First-principles data

According to r²SCAN+rVV10, a Cu-on-Nb substitution in Nb-Ir compound NbIr₃ [Pm3̄m] (1 in 8) has a density of states N(E) averaged over approximately E_F ± 0.4 eV of 0.543 states/eV per atom.

At the HISS level, a B-on-O substitution in lanthanum bismuth oxide La₂BiO₂ [I4/mmm] (1 in 10) shows a density of states N(E) averaged over approximately E_F ± 0.4 eV of 0.130 states/eV per atom.